{"formula": "amorphous InGaZnO4 of low density (5.24 g/cm³)", "case": "Ga atom (neighbours O at 1.79, 1.81, 1.85 and 1.86 Å; nearest metal In at 2.88 Å), defect-free, quenched sample 6", "xc": "LAK ΔSCF on r2SCAN geometries", "remark": "not checked against measurements; a learned potential made the glass", "ΔE_B(Ga 2p) with respect to the pristine-film Ga average [eV]": -0.32}
{"formula": "(001) face of bare monoclinic WO₃", "case": "ordered monolayer of the phosphonic acid C6H7O3P (R-PO(OH)2 → RPO3H* + H*, R = phenyl, H* on a surface anion), 3.69 × 10¹⁴ molecules/cm², 2 per cell", "xc": "rev-vdW-DF2", "remark": "not checked against measurements; protons moved, so the layer isn't quite the equation's product", "ΔE_rxn per molecule (vs uncoated surface + gas, negative if favourable) [eV]": -2.20, "monolayer formation energy per unit area from the uncoated surface and the gas (negative if favourable) [eV/nm²]": -8.1}
{"formula": "the reaction CH2C(O)CHC(CH)O* + O* → CH2C(O)CHC(C)O* + OH* on Ru(0001)", "xc": "harmonic transition-state theory on RPBE//rev-vdW-DF2", "log10 of the forward rate constant in s⁻¹ at 200 °C, per site at unit coverages": -1.3, "log10 of the forward rate constant in s⁻¹ at 300 °C, per site at unit coverages": 1.3, "log10 of the forward rate constant in s⁻¹ at 400 °C, per site at unit coverages": 3.1, "common logarithm of the rate constant of the back reaction in s⁻¹ per site, at 300 °C and unit coverages": 5.0}
{"formula": "gaseous TaOI⁺", "case": "doublet, cation of: iodooxotantalum", "xc": "ωB97X-D3(BJ)", "r(Ta-O) [Å]": 1.668, "r(Ta-I) [Å]": 2.519, "I–Ta–O angle [degrees]": 105}
{"formula": "amorphous mixed oxide of indium, gallium and zinc in the atomic proportions 3:1:2", "case": "O atom (bonded to 1 In, 1 Ga and 1 Zn at 1.87 to 2.16 Å), quenched sample no. 6, free of defects", "xc": "r2SCAN meta-GGA", "remark": "such values missed their lab check; a learned potential made the glass", "C_Q (e²qQ/h) of ¹⁷O [MHz]": 2.99, "EFG asymmetry parameter η": 0.39}
{"formula": "initially clean Cu(111) after adsorption of 13.7 Br atoms per nm²", "case": "0.66 nm² supercell", "xc": "r2SCAN+rVV10", "remark": "a rebuilt layer, which a real surface needn't reach; from a provisional projection", "initial-state average ICOHP of the back bonds to Cu left unbroken, for surface Cu that gains 1 added Br neighbors [eV]": -0.84, "post-modification mean ICOHP of surviving Cu-Cu back bonds at surface Cu bonded to 1 added Br [eV]": -0.84}
{"formula": "5-layer stack of WSe2 in AbA BcB CaC BcB CaC stacking", "case": "site order: bottom to top, uppercase = anion", "xc": "HSE06-D3(BJ) on r2SCAN+rVV10 geometries", "remark": "not checked against measurements", "dipole potential step (upper vacuum relative to lower vacuum) [mV]": -91.0, "perpendicular 2D polarization P_⊥ (positive from bottom to top) [pC/m]": -0.806}
{"formula": "unsupported (001) thin film of β-phase (C2/m) Ga₂O₃ with a thickness of 6 cation layers", "case": "indices based on a 12.2 × 3.0 × 5.8 Å unit cell, 2×1 supercell, coverage of 1 H₂O per 37 Å² on each side", "xc": "r2SCAN on r2SCAN+rVV10 geometries", "remark": "not checked against measurements; sensitive to the arrangement of H", "abs. face-to-face vacuum-level offset [eV]": 0.00}
{"formula": "gas-phase reaction Co(MeCp)(C4H6) → Co(MeCp) + butadiene", "case": "C4H6: butadiene", "xc": "PBE0-D3(BJ)", "d_min(Co-C) to the leaving ligand in the reactant [Å]": 1.958, "maximum Co–C bond distance to the dissociating ligand in the undissociated reactant [Å]": 2.003, "Σ(Wiberg-Mayer bond orders) to the leaving ligand": 1.83, "q_Bader(leaving ligand) in the reactant [e]": -0.39, "electronic dissociation energy to unrelaxed fragments [kJ mol⁻¹]": 434}
{"formula": "CHCHC(ads) → CHC(ads) + CH(ads) on Rh(111)", "xc": "rev-vdW-DF2", "remark": "not checked against measurements", "reaction energy for separately adsorbed reactants and products [eV]": -0.07}
{"formula": "C", "sg": "Fd-3m", "case": "H on C's site, charge -1, 2 unpaired electrons, H relaxed off the site", "xc": "DFT (PBEsol)", "remark": "its small supercell probably lowers the symmetry; from a small supercell, whose images affect the defect strongly", "H self-force constant along the softest principal axis [eV/Å²]": 5.5, "middle eigenvalue of the on-site force-constant matrix of H [eV/Å²]": 5.6, "on-site spring constant k_max of hydrogen in the direction of greatest stiffness [eV/Å²]": 30.3}
{"formula": "fluorinated monoclinic ZrO2(001), with 7.5 bridging F per nm², after adsorbing 5.6 HF per nm²", "case": "1.07 nm² cell", "xc": "r2SCAN+rVV10", "remark": "a rebuilt layer, which a real surface needn't reach", "average Bader charge, before surface modification, on surface Zr atoms that receive 1 added F [e]": 2.70, "mean QTAIM (Bader) atomic charge of surface Zr in the modified surface, 1 added F attached [e]": 2.78, "mean bond length before surface modification of the Zr–F and Zr–O backbonds that stay unbroken (surface Zr that binds 1 of the added F atoms) [Å]": 2.123, "mean interatomic distance along the retained back-bonds between surface Zr bound to 1 newly introduced F and its F and O neighbours, following modification [Å]": 2.158}
{"formula": "alpha-quartz silica", "case": "point defect Pd_Si, charge-state-specific ground-state geometry", "xc": "r2SCAN meta-GGA", "remark": "the supercell may bias an open shell's anisotropy; not checked against measurements", "lowest principal value of the elastic dipole tensor for q = -1, E_F = E_VBM (positive = expansive) [eV]": 1.5, "intermediate principal value of the elastic dipole tensor (positive = expansive) for charge state -1, Fermi level at the VBM [eV]": 2.1, "largest elastic dipole eigenvalue at charge -1, Fermi energy at the valence-band maximum (positive if the lattice expands) [eV]": 7.3}
{"formula": "gas-phase formation of In(HCOO)Cl₂ and HCl from InCl₃ and HCOOH by protonolysis", "xc": "r2SCAN-D4//ωB97X-D3(BJ)", "H(products) − H(reactants) at 298 K [kJ mol⁻¹]": -6.3}
{"formula": "pristine RuAl (110) facet", "case": "C atom (in C2H6FSi; bonded to 3 H and Si; one of 2 alike) of reacted SiMe3F (split into C2H6FSi (on Ru) and CH3 (on Ru)), 1.00 nm⁻² coverage", "xc": "r2SCAN ΔSCF on r2SCAN+rVV10 geometries", "remark": "not checked against measurements; other products may be lower", "core-level C 1s binding-energy shift (relative to C bonded to 3 H and Si in gaseous SiMe3F, after adding the adsorbate-free surface's work function) [eV]": -1.72, "initial-state part of the C 1s shift (relative to C bonded to 3 H and Si in gaseous SiMe3F, after adding the adsorbate-free surface's work function) [eV]": 0.31, "final-state (screening) part of the C 1s shift (relative to C bonded to 3 H and Si in gaseous SiMe3F, after adding the adsorbate-free surface's work function) [eV]": -2.03}
{"formula": "gaseous ZnCl2", "case": "name: zinc dichloride", "xc": "binary-encounter-Bethe (BEB) theory on Hartree-Fock orbitals with an ωB97M-V threshold", "remark": "not checked against measurements", "maximum total electron-impact ionization cross section [Å²]": 8.82, "peak position of the electron-impact ionization cross section [eV]": 74}
{"formula": "gas-phase dissociative ionization e⁻ + Hdmap → dmap⁺ (rearranged) + H + 2 e⁻", "case": "parent molecule: 1-dimethylamino-2-propanol, dmap: 1-dimethylamino-2-propoxyl radical", "xc": "ωB97M-V//ωB97X-D3(BJ)", "thermochemical threshold E_th(0 K) [eV]": 9.20}
{"formula": "fivefold-coordinated site on GaF₃(011̄2)", "case": "ligand transfer F* + TiCl4 → Cl* + TiFCl3, which hands Cl to a top Ga atom (originally bonded to 5 F), 2.01 nm² supercell", "xc": "r2SCAN+rVV10", "remark": "not checked against measurements; the ligand ends on another atom", "energy of the separated products relative to the separated reactants [eV]": -0.42, "product desorption energy [eV]": 0.58}
{"formula": "gaseous MgMe(NH2)", "case": "name: amido(methyl)magnesium", "xc": "binary-encounter-Bethe (BEB) theory on Hartree-Fock orbitals with an ωB97M-V threshold", "remark": "not checked against measurements", "total electron-impact ionization cross section at 10 eV [Å²]": 0.237, "total electron-impact ionization cross section at 12 eV [Å²]": 0.904, "total electron-impact ionization cross section at 15 eV [Å²]": 2.03, "total electron-impact ionization cross section at 20 eV [Å²]": 4.17, "total electron-impact ionization cross section at 30 eV [Å²]": 6.80, "total electron-impact ionization cross section at 50 eV [Å²]": 8.71}
{"formula": "beta-Si3N4", "sg": "P63/m", "case": "Ti on Si's site, charge -2, spin 1, about Cs symmetry, nucleus: Ti with 5 N at 1.96 to 2.67 Å, part of the defect and with the most spin", "xc": "r2SCAN on HSE06 geometries", "remark": "transition-metal guests' couplings missed their lab check; the orbital term is left out, and may be large; in a test radical the isotropic part was over 25% off the all-electron value", "A_dip(⁴⁷Ti) (A∥ = A_iso + 2A_dip) [MHz]": 3.50}
{"formula": "Al2O3 on In-terminated InP(001)", "case": "In atom (bonded to 1 H at 1.74 Å, 1 O at 2.14 Å and 2 P at 2.56 to 2.63 Å; 0.5 Å into the InP from the interface) in a stack", "xc": "PBEsol ΔSCF on HSE06 geometries", "remark": "atoms' shifts narrowly missed their lab check; one small model of the interface", "core-level shift (CLS) of In 3d from its mean binding energy at interior sites of the InP [eV]": -0.31, "initial-state ΔBE(In 3d) vs. mean line in the InP interior [eV]": -0.66, "total minus initial-state In 3d core-level shift (both relative to the mean line inside the InP) [eV]": 0.35}
{"formula": "tetragonal (P42/nmc) Hf0.5Zr0.5O2 with Ba on 9.38% of the cation sites and compensating vacancies on 4.69% of the O sites", "case": "stress-free, one quasi-random Zr15Hf14Ba3O61 cell", "xc": "r2SCAN+rVV10", "remark": "the tetragonal cell is distorted, and is tetragonal only on average", "cell volume normalised by the number of cation sites [Å^3]": 34.39}
{"formula": "aqueous cleavage of the Si-O bond of Si(OH)2(O⁻)-OSiH3 (a cluster model of SiO2 in an alkali) by HF", "case": "explicit solvation by 3 further H2O, 1 mol dm⁻³ etchant, by an associative mechanism", "xc": "DLPNO-CCSD(T)/CBS//B3LYP-D4 plus ωB97M-V/SMD solvation", "remark": "this method missed its lab check", "Gibbs energy of activation at 25 °C taken as the largest increase from the reactants or any preceding minimum [kJ mol⁻¹]": 42.5, "log10(k_Eyring/s⁻¹) per bond at 25 °C with 1 mol/L etchant": 5.4}
{"formula": "clean platinum (111) surface", "case": "ordered monolayer of the thiol C11H24S (R-SH → RS* + ½ H2, R = undecyl), 3.75 × 10¹⁴ molecules/cm², 1 per cell", "xc": "BEEF-vdW on rev-vdW-DF2 geometries", "remark": "not checked against measurements", "ΔE_rxn per molecule (vs uncoated surface + gas, negative if favourable) [eV]": -1.84, "work function Φ of the uncoated substrate [eV]": 5.91}
{"formula": "rhombohedral mercury", "sg": "#166", "case": "cell and coordinates from the r²SCAN meta-GGA", "xc": "HSE06 + Boltzmann transport with a constant mean free path", "remark": "the same calculation in r2SCAN missed its lab check; the lattice has imaginary phonons at 295 K in one or more functionals", "initial slope dρ_H/dB of the ordinary Hall resistivity for B ∥ a at 295 K (negative if electron-like) [×10⁻¹⁰ m³/C]": -0.955, "ordinary weak-field Hall coefficient at 295 K with the field along the c axis (negative for electron-like carriers) [×10⁻¹⁰ m³/C]": -0.777, "ordinary Hall effect (OHE) coefficient averaged over orientations at 295 K (weak field, negative for electrons) [×10⁻¹⁰ m³/C]": -0.896}
{"formula": "MoO₂Cl₂ adsorbate on dimerized Si₀.₅Ge₀.₅(100), 2×1 reconstruction, every dimer atom carrying exactly one H", "case": "molecularly adsorbed at 0.82 per nm²", "xc": "RPA+rSE@PBEsol//r2SCAN+rVV10", "remark": "not checked against measurements; one random arrangement of the alloy; at best metastable, as a reacted form is lower in r2SCAN+rVV10", "E_slab+ads − E_slab − E_ads,free [eV]": -0.55}
{"formula": "polar orthorhombic (Pca21) ZrO2 with Zn on 3.12% of the cation sites and Mo on 3.12% of the cation sites", "case": "stress-free, one quasi-random Zr30ZnMoO64 cell", "xc": "r2SCAN+rVV10", "calculated density [g/cc]": 6.023, "effective polar phonon wavenumber [cm⁻¹]": 294}
{"formula": "gas-phase ion-pair formation e⁻ + Si(tBu)F2 → Si(tBu)F⁺ + F⁻ + e⁻", "xc": "ωB97M-V//ωB97X-D3(BJ)", "remark": "not checked against measurements", "thermochemical threshold E_th(0 K) [eV]": 9.76}
{"formula": "a free-standing (100) film of 4 cation layers cut from rutile (P42/mnm) GeO2", "case": "bare", "xc": "LDA on r2SCAN+rVV10 geometries", "remark": "not checked against measurements", "surface formation energy (mean of both faces) [J m⁻²]": 1.37, "total energy referenced to the bulk rutile structure (space group P42/mnm) [meV per cation]": 541.2, "abs. face-to-face vacuum-level offset [eV]": 0.00}
{"formula": "aqueous cleavage of the Si-Si bond of SiH3-SiH3 (a cluster model of silicon) by water (helped by NH3)", "case": "explicit solvation by 3 further H2O, 1 mol dm⁻³ etchant, by an associative mechanism", "xc": "ωB97M-V/SMD//B3LYP-D4", "remark": "this method missed its lab check; the change with temperature is unreliable", "Gibbs energy of activation at 80 °C taken as the largest increase from the reactants or any preceding minimum [kJ mol⁻¹]": 89.3, "log10(k_Eyring/s⁻¹) per bond at 80 °C with 1 mol/L etchant": -0.3}
{"formula": "amorphous mixed oxide of indium, gallium and zinc in the atomic proportions 2:3:1", "case": "metal with the most spin at an O vacancy (charge +1)", "xc": "HSE06 on r2SCAN geometries", "remark": "not checked against measurements; a learned potential made the glass; this method's Ga and In couplings were 30 to 70% too small in two measured radicals; the isotropic part lacks core polarization; such forms are almost never the stable ones; some sites may ionize in a larger cell", "isotropic ¹¹⁵In hyperfine coupling (mean over 9 sites where that is In) [MHz]": 4755, "isotropic part of the ¹¹⁵In hyperfine tensor (lowest across 9 sites where the atom concerned is In) [MHz]": 2281, "isotropic ¹¹⁵In HFCC (maximum over 9 sites with In as that atom) [MHz]": 7023, "scatter (1σ) of the isotropic ¹¹⁵In hyperfine coupling (over 9 sites where that is In) [MHz]": 1876, "isotropic ⁶⁹Ga hyperfine coupling (mean over 16 sites where that is Ga) [MHz]": 1934, "isotropic ⁶⁹Ga hyperfine coupling (lowest of 16 sites where that is Ga) [MHz]": 818}
{"formula": "S at a Σ = 19 (116)[11̄0] symmetric tilt GB in body-centred cubic Mo", "case": "most compressed Mo substitutional site, solute coverage 1/0.61 nm⁻²", "xc": "r2SCAN meta-GGA", "remark": "this method missed its lab check", "impurity segregation energy with respect to the substitutional position in bulk Mo (negative = attractive) [eV]": -2.82}